First-principles data

Crystal; Space group; System; Functional; Remark; Result
pristine W(110); -; "reaction HfCp(NMe2)3 → C11H22HfN3* + H* (by C-H scission; HfCp(NMe2)3 = (cyclopentadienyl)tris(dimethylamido)hafnium) at a full inhibitor layer of 1,3-dimethylimidazol-2-ylidene (bound by IMe → C5H7N2* + ½ H2; 3.4 per nm²), 1.48 nm² of surface per supercell"; r2SCAN+rVV10; an unconfirmed saddle; "Bader charge of the reacting W atom at the transition state 0.22 e; Bader charge of the reacting C atom at the transition state 0.18 e; Bader charge of the reacting H atom at the transition state -0.27 e"
H-covered Si(110); -; band of the bend of SiH bonded to three Si (4 modes per cell) at the reacting site before the step H* + H* → H2(g) (at two bonded surface atoms (Si-H and Si-H)), 1.3 nm² cell; r2SCAN+rVV10; -; "intensity-weighted band center in the harmonic approximation 634 cm^-1; harmonic frequency ω of the deuterated analog (D for H) 470 cm^-1"
single gas-phase pair of neutral Mn and Zr atoms; -; collision: head-on, energy: CM frame, electronic state: lowest found; scalar-relativistic MP2; "not checked against measurements; less sure, as one determinant describes the pair poorly; far from CCSD(T), as second order isn't enough"; "closest-approach distance at 3 eV 1.376 Å; closest-approach distance at 10 eV 1.313 Å"
beta-trisilicon tetranitride; -; point defect Ge_N, defect charge +1, at the N position coordinated by 3 silicon atoms at 1.73 Å; r²SCAN; such values missed their lab check; "N 1s initial-state CLS (binding-energy scale, perfect-crystal reference) of one atom at a distance of 2.2 Å from the defect centre 2.39 eV; initial-state chemical shift of the N 1s binding energy with respect to the defect-free host, averaged over 3 atoms located 2.9 Å from the center of the defect 0.48 eV; initial-state chemical shift of the N 1s binding energy with respect to the defect-free host, averaged over 3 atoms located 3.0 Å from the center of the defect 0.33 eV; N 1s initial-state CLS (binding-energy scale, perfect-crystal reference) of one atom at a distance of 3.1 Å from the defect centre 1.05 eV; N 1s initial-state CLS (binding-energy scale, perfect-crystal reference) of one atom at a distance of 3.2 Å from the defect centre 0.58 eV"
hydroxylated (010) surface of β-Ga₂O₃ with terminal and bridging OH densities of 5.8 and 5.8 nm⁻², respectively; -; "reaction O-GaEt2* + H2O → O-GaEt(OH)* + C2H6 (co-reactant's ligand exchange; following O-H* + GaEt3 → O-GaEt2* + C2H6; the grafted Ga is bonded to one O and one OH of the surface), slab model with a 1.37 nm² lateral cell"; transition-state theory on rev-vdW-DF2//r2SCAN+rVV10; "r2SCAN+rVV10 missed its lab check on barriers; a higher saddle may lie on the way; a lower path may exist; the barrier may be largely the molecule's release from another site"; "log10 of the reaction rate per free site in s⁻¹ from the gas at 1 Torr and 100 °C -6.0; log10 of the reaction rate per free site in s⁻¹ from the gas at 1 Torr and 200 °C -4.4; log10 of the reaction rate per free site in s⁻¹ from the gas at 1 Torr and 300 °C -3.3; log10 of the reaction rate per free site in s⁻¹ from the gas at 1 Torr and 400 °C -2.5; log10 of the rate constant in s⁻¹ from the adsorbed state at 100 °C -3.7; log10 of the rate constant in s⁻¹ from the adsorbed state at 200 °C -0.2"
RhSi (rhodium monosilicide); P2₁3, cubic; free-standing [100] nanowire (d = 0.59 nm), 10 atoms per unit cell, composition Rh₅Si₅; r²SCAN; -; "broken-bond fraction of the ideal bulk-truncated structure (bulk bonds ≤ 2.98 Å) 45 %; share of atoms with fewer nearest neighbours than in the bulk (ideal cut) 100 %"
amorphous SiO₂ surface with an OH density of 4.1 nm⁻²; -; "reaction [C5H9O2]* + MoO2Cl2 → Cl* + [C5H9O2]MoO2Cl at a full inhibitor layer of pivalic acid (bound by tBuCOOH + OH* → C5H9O2* + H2O; 2.8 per nm²), supercell area 1.45 nm², p_gas = 10 Pa"; transition-state theory on r2SCAN+rVV10; "not checked against measurements; one patch of a glass that a learned potential made; the slab has a lower form; with estimated vibrations"; "log10 of net reaction events per site per second at 250 °C, disregarding competing reactions -11.3; log10 of net reaction events per site per second at 400 °C, disregarding competing reactions -9.0; log10 of net reaction events per site per second at 550 °C, disregarding competing reactions -7.4"
production of SH⁻ plus In(SH)₂ by dissociative attachment of a free electron to vapor-phase In(SH)₃; -; -; B2GP-PLYP-D3(BJ)//ωB97X-D3(BJ); not checked against measurements; reaction threshold energy from thermochemistry at 0 K 0.83 eV
reaction RuF₅(g) + 5/3 NH₃(g) → Ru(s) + 5/6 N₂(g) + 5 HF(g); -; -; rev-vdW-DF2; this method missed its lab check, putting depositions too far uphill; "ΔEel for the reaction -2.99 eV; Gibbs reaction energy at 200 °C, all gases at 1 bar each -5.08 eV; Gibbs reaction energy at 300 °C, all gases at 1 bar each -5.48 eV; Gibbs reaction energy at 400 °C, all gases at 1 bar each -5.88 eV"
gas-phase reaction SiMe3(CH2tBu) → SiMe3 + CH2tBu; -; -; a collision-limit estimate on ωB97M-V//PBE0-D3(BJ); not checked against measurements; "log10 of an upper bound on the high-pressure rate constant in s⁻¹ at 200 °C -21.3; log10 of an upper bound on the high-pressure rate constant in s⁻¹ at 300 °C -14.0; log10 of an upper bound on the high-pressure rate constant in s⁻¹ at 400 °C -8.9"
an O dangling bond (backed by two Al) with added H near the interface of amorphous Al2O3 on monolayer MoS2; -; 1.2 Å into the amorphous Al2O3 from interface 1; HSE06+D3(BJ); one site in one model; total spin magnetic moment (q = 0) 0.00 μB
zinc-blende gallium(III) arsenide; -; As_Ga–C_As, charge -1, C3v symmetry, local vibrational mode: the highest of 2, 2-fold degenerate; r²SCAN; the cell may be too small; "harmonic vibrational frequency 543 cm^-1; harmonic frequency calculated in the 64-atom host supercell with one k-point 530 cm^-1; harmonic frequency with ¹³C substituted for ¹²C at the defect C atom 523 cm^-1"
Ir (iridium); Fm3̄m, cubic; sheared along [112̄] on the (111) plane with hydrostatic pressure held at 8 GPa, remaining stresses relaxed, stress and strain referenced to the hydrostatically compressed crystal; r²SCAN; past the first instability in r2SCAN; "strain perpendicular to the slip plane at a shear strain of 12.2% 1.2 %; strain perpendicular to the slip plane at a shear strain of 14% 1.5 %; strain perpendicular to the slip plane at a shear strain of 15.2% 1.8 %; strain perpendicular to the slip plane at a shear strain of 17.5% 2.4 %; strain perpendicular to the slip plane at a shear strain of 21% 3.5 %"
layer of atomic O on the Si-terminated CoSi2(111) surface; -; oxygen coverage 10.1 nm⁻²; BEEF-vdW on rescaled rev-vdW-DF2 geometries; "the same calculation in rev-vdW-DF2 missed its lab check on pure metals; the thin clean slab is slightly more stable with its upper planes slid; the layer reconstructs the surface, and other reconstructions may be lower; metastable, as a structure with a displaced host atom lies lower"; mean adsorption energy per O atom (O taken from gaseous H2O minus H2, negative if exothermic) -0.63 eV
single gas-phase pair of neutral Ga and Sr atoms; -; lowest-energy electronic solution found, vs. two non-interacting atoms; scalar-relativistic CCSD(T); not checked against measurements; pair potential V(r) at r = 2.6 Å 0.382 eV
amorphous 1:1:4 indium-gallium-zinc oxide; -; "Zn atom (neighbours O at 1.84, 1.88 and 1.90 Å; nearest metal Zn at 2.79 Å; 2.88 Å from the defect) at interstitial H (charge +1; as a hydroxyl; nearest metals Zn at 2.3 Å, Ga at 2.5 Å, Zn at 2.5 Å, In at 2.6 Å and Zn at 2.9 Å)"; HSE06 on r2SCAN geometries; "such values missed their lab check; a learned potential made the glass; includes a lasting rearrangement of the glass"; "⁶⁷Zn quadrupole coupling constant (C_Q) 57.3 MHz; EFG asymmetry parameter η 0.33"
cluster of 2 Pd atoms on the clean Ta termination of θ-TaN(0001); -; lowest-energy geometry found, no chemical reaction with the support; r2SCAN+rVV10; "this method missed its lab check; the program warned about an electronic state; the slab's magnetism may be an artefact; this method wrongly makes the bulk metal magnetic"; E/atom above the bulk metal -0.94 eV
low-density amorphous structure of InGaZnO₄ at 5.53 grams per cubic centimetre; -; "Zn atom (neighbours O at 1.93, 1.95 and 1.98 Å; H at 1.70 Å; nearest metal Ga at 3.07 Å; 1.7 Å from the defect) at an O vacancy holding two H (charge 0; as two H on metals; the missing O was bonded to 2 In and 1 Zn; nearest metals In at 2.0 Å, Zn at 2.1 Å, In at 2.1 Å, Zn at 3.6 Å and Zn at 3.6 Å)"; HSE06 ΔSCF on r2SCAN geometries; "not checked against measurements; a learned potential made the glass"; XPS chemical shift ΔEb of the Zn 2p level relative to its mean in the defect-free film 0.10 eV
Au/o-HfO₂/Au stack in short circuit ((001)-oriented Pca2_1 film, (111)-oriented metal); -; sharp-interface monodomain model, 8 cation planes, fcc Au strained to the film's in-plane cell, cubic fluorite reference for P; TASK on r2SCAN+rVV10 geometries; "the same calculation in HSE06 missed its lab check; an electrode reconstructed"; "n-type SBH (polarization away from the interface) 3.75 eV; electron Schottky barrier height with polarization pointing toward the interface 3.77 eV; EF − EV at the interface that the polarisation points away from 2.14 eV; Φp (P pointing toward the interface) 2.12 eV"
the reaction Mo((CH3)3CN)2(N(CH3)2)2* → Mo((CH3)3CN)2(N(CH3)2)* + N(CH3)2* on Mo(111); -; -; optB88-vdW//rev-vdW-DF2; the same calculation in rev-vdW-DF2 missed its lab check; "activation energy from the adsorbed reactant 0.11 eV; ETS relative to the gas-phase reactant -4.57 eV"
polar orthorhombic (Pca21) Hf₀.₅Zr₀.₅O₂ with Gd on 6.25% of the cation sites and compensating vacancies on 1.56% of the O sites; -; polar-phase (001) in-plane lattice, ε∥ = +3%, this phase in its lowest-energy epitaxial orientation, single quasirandom Hf₁₅Zr₁₅Gd₂O₆₃ supercell; GGA-PBEsol; not checked against measurements; energy above the polar Pca2_1 film -22.9 meV per formula unit
polar orthorhombic (Pca21) Hf0.5Zr0.5O2 with Ge on 6.25% of the cation sites; -; (001) film at -1% biaxial strain, one quasi-random Hf15Zr15Ge2O64 cell; HSE06 on r2SCAN+rVV10 geometries; not checked against measurements; theoretical energy gap (counting any defect levels) 5.5 eV
gas-phase reaction Sc(MeCp)3 + H2O → Sc(MeCp)2(OH) + MeCpH; -; -; PBE0-D3(BJ); "not checked against measurements; the reactants first form a complex; the barrier from the reactants' complex may be much higher"; "Δ‡H (one step, 298 K, from separated reactants) -27.2 kJ mol⁻¹; ΔS_act at 298 K, 1 bar (one step, reactants at infinite separation) -147 J/(mol K)"
Mg-Ti co-doped wurtzite AlN with 12.5% Mg and 12.5% Ti on the cation sites; -; zero external stress, random alloy modelled by one Al₃₆Mg₆Ti₆N₄₈ SQS; r2SCAN+rVV10; -; "mean BEC of Al perpendicular to c 2.61 e; mean Z*zz of Al (z ∥ c) 2.76 e; mean BEC of Ti perpendicular to c 3.41 e; mean Z*zz of Ti (z ∥ c) 3.75 e; mean BEC of Mg perpendicular to c 1.83 e; mean Z*zz of Mg (z ∥ c) 2.09 e"
the gas-phase dissociative electron attachment e⁻ + AlH2(iBu) → AlH2⁻ + iBu; -; -; CCSD(T)//ωB97X-D3(BJ); not checked against measurements; reaction threshold energy from thermochemistry at 0 K 2.22 eV
amorphous 1:4:1 indium-gallium-zinc oxide; -; "O atom (bonded to 1 In and 2 Ga; to 1 In and 3 Ga without the defect; 2.73 Å from the defect) at an O vacancy holding one H (charge +1; as H on metal; the missing O was bonded to 3 Ga; nearest metals Ga at 1.8 Å, Ga at 2.3 Å, Ga at 2.8 Å, Ga at 3.0 Å and Ga at 3.1 Å)"; HSE06 on r2SCAN geometries; "such values missed their lab check; a learned potential made the glass"; C_Q (e²qQ/h) of ¹⁷O 2.81 MHz
a free-standing (001) film of 6 cation layers cut from polar orthorhombic (Pca21) ZrO2; -; polar axis c, at -3% biaxial strain, with 1 × (OH⁻ added on the positive face and H⁺ added on the negative face) per 25 Å² cell; LDA on r2SCAN+rVV10 geometries; not checked against measurements; "surface energy γ (mean of both faces, relative to the equally strained crystal and free H2O at 0 K) 1.3 J/m^2; energy relative to the bulk monoclinic (P21/c) phase without strain and free H2O at 0 K 404.5 meV per cation; energy of the equally strained parent crystal relative to the unstrained bulk monoclinic (P21/c) phase 74.6 meV per cation"
RuAl(110) surface carrying 4.0 Br atoms per nm² on its terrace; -; etch step *AlBr + *Br → AlBr2(g) (the Al is an adatom, and takes Br from the terrace), periodic surface cell, 1.00 nm² in area; RPBE//r2SCAN+rVV10; "not checked against measurements; its electronic state is in doubt; r2SCAN+rVV10's magnetism here may be an artefact"; reaction energy to the adsorbed product in its lowest form found 0.22 eV
HfO₂ (amorphous) contacted on both sides by TiN(001); -; "O atom (bonded to 2 Hf at 1.91 to 2.03 Å with an angle of 126°; 4.3 Å into the amorphous HfO2 from the electrode's outer plane) in a stack"; PBEsol ΔSCF on r2SCAN geometries; "atoms' shifts narrowly missed their lab check; one small model of the interface; the stack has a lower, rebuilt form; the oxide's binding energies are probably too high"; BE(O 1s) from the Fermi level after calibration against a single measured line 530.70 eV
the gas-phase dissociative electron attachment e⁻ + nPr → C2H5⁻ + CH2; -; parent molecule: propyl radical; r2SCAN-D4//ωB97X-D3(BJ); not checked against measurements; reaction threshold energy from thermochemistry at 0 K 4.37 eV
initially clean Al(110) after adsorption of 4.4 O atoms per nm²; -; periodic surface cell, 0.90 nm² in area; r2SCAN+rVV10; "a rebuilt layer, which a real surface needn't reach; this method missed its lab check on level shifts"; "WF 4.18 eV; work function change upon surface modification 0.00 eV"
ion-pair production in the gas phase (e + BiF₃ → BiF₂⁺ + F⁻ + e); -; -; PBE0-D3(BJ)//ωB97X-D3(BJ); not checked against measurements; reaction threshold energy from thermochemistry at 0 K 9.82 eV